First-principles data

NaNbO3 (space group R3c) / r2SCAN+U / magnetization M 0.00 Bohr magnetons per atom
Au3 Bi2 K3 (space group Pmmn, #59) / r2SCAN+rVV10 / formation energy per atom -0.33 eV per atom